Simulation summary

monoclinic In7AlP4As4 in #8, point defect Se(P) (site 2 of 4), 1 out of 12; r²SCAN+rVV10+SOC (remark: doubtful); substitution energy E_sub: 0.22 eV
Zr4AsSe2S3 in C2/m; r²SCAN; average DOS within approximately ±0.4 eV of the Fermi level: 0.407 states/eV per atom; alloy formation enthalpy from the C2/m parent compounds Zr4AsSe5 and Zr4AsS5: -8.825 meV/atom
Mg4IrPtSn2 in P-6m2, Ni substituting for Ir, 1 in 4; GGA-PBEsol; average DOS within approximately ±0.4 eV of the Fermi level: 0.228 states/eV per atom
monoclinic ZrSn2PtSe8 in #5, two-dimensional crystal, 1L; HSE; theoretical energy gap: 1.45 eV
triclinic Co4CuPt3Ni6 in #1; HSE (remark: doubtful: it includes the strain energy of another functional's geometry); formation energy per atom: -0.19 eV atom⁻¹
Ag2HgSiS3Se in Cm, (010) surface, 7.9 Å film; HSE; γ_surf: 0.25 J m-2
1T-CaI2; r²SCAN+D3(BJ)-ATM; mh* (harmonic average over directions): 0.783 mₑ
tetragonal TiVC in #109; GGA-PBEsol; formation energy per atom: -0.57 eV atom⁻¹
monoclinic ScAl2N3 in #8; r²SCAN; theoretical largest Eg near the Fermi energy: 3.895 eV; theoretical E_LUMO − E_HOMO: 3.895 eV
AlGe13C2 in Cm, close pair; GFN1-xTB (tight binding) (remark: doubtful: it includes the strain energy of another functional's geometry); defect pairing energy (negative when pairing is favourable): 0.480 eV
hexagonal ordered Zr0.5Ti0.5B2 in #191; r²SCAN+D3(BJ)-ATM; average DOS within approximately ±0.4 eV of the Fermi level: 0.122 states/eV per atom
IrRh2In3, (010) film, about 13 Å thick ({110} on the underlying cubic axes); GGA-PBEsol; workfunction: 4.73 eV
tetragonal Y3Sc4InN8 in #115, neutral point defect V(Sc) (site 1 of 3), calculated in a cell of 32 atoms; r²SCAN+D3(BJ) (remark: doubtful: the moment doesn't fit the electron count, so bands are partly filled on this k-mesh); net spin magnetic moment per cell: 2.744 Bohr magnetons; maximum site-projected spin moment: 0.328 Bohr magnetons
trigonal In2Ga4PSb5 in #156; MACE-MPA-0 (machine-learned potential); formation energy per atom: -0.13 eV atom⁻¹
trigonal Ag2Cu in #164, point defect Au(Ag) (site 2 of 3), 1 out of 24; HSE; average DOS within approximately ±0.4 eV of the Fermi level: 0.229 states/eV per atom
cubic HfZr3N in #221, neutral point defect V(Hf), 40 atoms per supercell, pure elements as reference; HSE (remark: doubtful: it includes the strain energy of another functional's geometry); E_f: 1.95 eV
Zr3Fe2Rh, (110)-oriented slab, ≈9-Å-thick layer, film plane {110} in the underlying cubic frame; GGA-PBEsol; average DOS within approximately ±0.2 eV of the Fermi level: 0.764 states/eV per atom; maximum site-projected spin moment: 0.000 Bohr magnetons
MgRuGa in I4mm, (110) surface, 9.0 Å film; r²SCAN; average DOS within approximately ±0.2 eV of the Fermi level: 0.594 states/eV per atom
stannite-type MgCu2SnSe4; SOGGA; theoretical E_LUMO − E_HOMO: 0.000 eV
monoclinic CaB2N3H13 in #14, point defect C(N) (site 3 of 3), 1 out of 12; rMS-RPBEl (remark: doubtful: it includes the strain energy of another functional's geometry); substitution energy E_sub: 2.36 eV
trigonal Ta2NbCN2 in #156, point defect Mo(Nb), 1 out of 4; MS0 (remark: doubtful: it includes the strain energy of another functional's geometry); substitution energy E_sub: 0.52 eV
NaTl2AlF6 in Fm-3m, Zn substituting for Tl, 1 in 8; r²SCAN+D3(BJ); net spin magnetic moment per cell: 1 Bohr magnetons; maximum site-projected spin moment: 0.330 Bohr magnetons
orthorhombic CsVSe3 in #20; GGA-PBEsol; Hill-averaged shear modulus GH: 12.10 GPa; Hill-averaged Young's modulus: 30.43 GPa; Poisson's ratio νH in the Hill approximation: 0.258; longitudinal wave velocity of the polycrystalline aggregate: 2.692 km/s; isotropic aggregate VS: 1.538 km/s; elastic-constant Debye temperature TD: 168.9 K
gamma2-Mn5Al8 in #160, point defect Ru(Al) (next to 8 Al and 3 Mn), 1 out of 16; DFT-LDA (remark: doubtful: it includes the strain energy of another functional's geometry); substitution energy E_sub: 0.82 eV
hexagonal HfZrAsP in #186, point defect Cl(P), 1 out of 8; GGA-PBEsol; average DOS within approximately ±0.4 eV of the Fermi level: 0.306 states/eV per atom
tetragonal TiWRu3Co3 in #99; GGA-PBEsol; average DOS within approximately ±0.4 eV of the Fermi level: 1.109 states/eV per atom
Sr2ZrSnO6 in P21/c, (010) surface, 5.8 Å film; HISS; theoretical energy gap: 5.08 eV
In2Ga5As6Sb in Imm2, neutral As vacancy (site 6 of 6), 28-atom cell; r²SCAN (remark: doubtful); net spin magnetic moment per cell: 0.406 Bohr magnetons; maximum site-projected spin moment: 0.045 Bohr magnetons
monoclinic Zr3SOSe3Te in #8; HSE06+D3(BJ) (remark: doubtful: it includes the strain energy of another functional's geometry); alloy formation enthalpy from the Cm parent compounds Zr3S2Se3Te and Zr3O2Se3Te: -0.985 meV/atom
monoclinic La2ScAlO6 in #14, point defect Ca(Sc), 1 out of 4; HSE (remark: doubtful); net spin magnetic moment per cell: 1 Bohr magnetons
CaPdIn5 in P4/mmm, neutral N interstitial, 28-atom cell, from the pure elements; rev-vdW-DF2 (remark: doubtful: it includes the strain energy of another functional's geometry); E_f: 0.50 eV
orthorhombic MgLa2Zn4In3 in #21, point defect Pb(In) (4-fold site), 1 out of 9; DFT-LDA; average DOS within approximately ±0.4 eV of the Fermi level: 0.356 states/eV per atom